| crystal | case | method | remark | result |
|---|---|---|---|---|
| amorphous InGaZnO_x (In/Ga/Zn molar ratio 3/2/1) | Ga atom (bonded to 5 O; 4.00 Å from the defect) at an O vacancy (charge 0; the missing O was bonded to 1 In, 1 Ga and 1 Zn; nearest metals Zn at 2.1 Å, In at 2.3 Å, Ga at 2.5 Å, Ga at 2.6 Å and Zn at 3.2 Å) | DFT-r2SCAN | such values missed their lab check; a learned potential made the glass; the sign means little, as η is near 1 | NQCC C_Q for Ga-71 -15.1 MHz; EFG tensor asymmetry 0.90 |
| non-crystalline In-Ga oxide of metal composition In:Ga = 3:1 | Ga atom (bonded to 4 O; 3.90 Å from the defect) at an O vacancy holding one H (charge +1; as H on metal; the missing O was bonded to 3 In and 1 Ga; nearest metals In at 2.1 Å, Ga at 2.2 Å, In at 2.2 Å, In at 2.5 Å and In at 3.4 Å) | DFT-r2SCAN | such values missed their lab check; a learned potential made the glass | NQCC C_Q for Ga-71 -15.4 MHz; EFG tensor asymmetry 0.51 |
| amorphous InGaZnO_x (In/Ga/Zn molar ratio 2/1/2) | Ga atom (bonded to 5 O at 1.88 to 2.02 Å), quenched structure 6, no defects | DFT-r2SCAN | such values missed their lab check; a learned potential made the glass | NQCC C_Q for Ga-71 27.5 MHz; EFG tensor asymmetry 0.30 |
| non-crystalline Ga-Zn oxide of metal composition Ga:Zn = 1:2 | Ga atom (neighbours O at 1.90, 1.91, 1.97 and 2.08 Å; H at 1.59 Å; nearest metal Ga at 2.90 Å; 1.59 Å from the defect) at an O vacancy holding two H (charge +2; as one H on metal and a hydroxyl; the missing O was bonded to 2 Ga and 1 Zn; nearest metals Ga at 1.9 Å, Ga at 1.9 Å, Ga at 2.9 Å, Zn at 3.0 Å and Zn at 3.3 Å) | DFT-r2SCAN | such values missed their lab check; a learned potential made the glass | NQCC C_Q for Ga-71 16.7 MHz; EFG tensor asymmetry 0.86 |
| non-crystalline Ga-Zn oxide of metal composition Ga:Zn = 5:1 | Ga atom (bonded to 4 O at 1.83 to 1.90 Å) (the higher in coupling of 2 such), quenched structure 3, no defects | HSE06 on r2SCAN geometries | such values missed their lab check; a learned potential made the glass | NQCC C_Q for Ga-71 19.6 MHz |
| non-crystalline In-Ga oxide of metal composition In:Ga = 1:2 | Ga atom (bonded to 4 O at 1.82 to 1.89 Å), quenched structure 5, no defects | DFT-r2SCAN | such values missed their lab check; a learned potential made the glass | NQCC C_Q for Ga-71 -15.4 MHz; EFG tensor asymmetry 0.45 |
| non-crystalline Ga-Zn oxide of metal composition Ga:Zn = 2:1 | Ga atom (bonded to 4 O; 3.48 Å from the defect) at interstitial H (charge +1; as a hydroxyl; nearest metals Ga at 2.3 Å, Ga at 2.5 Å, Ga at 2.5 Å, Ga at 2.7 Å and Zn at 2.8 Å) | DFT-r2SCAN | such values missed their lab check; a learned potential made the glass; includes a lasting rearrangement of the glass | NQCC C_Q for Ga-71 -11.1 MHz; EFG tensor asymmetry 0.88 |
| amorphous-phase Ga2O3 | Ga atom (bonded to 5 O; 3.98 Å from the defect) at an O vacancy holding one H (charge +1; as H on metal; the missing O was bonded to 3 Ga; nearest metals Ga at 1.8 Å, Ga at 2.2 Å, Ga at 2.3 Å, Ga at 3.1 Å and Ga at 3.6 Å) | HSE06 on r2SCAN geometries | such values missed their lab check; a learned potential made the glass; the sign means little, as η is near 1 | NQCC C_Q for Ga-71 12.8 MHz |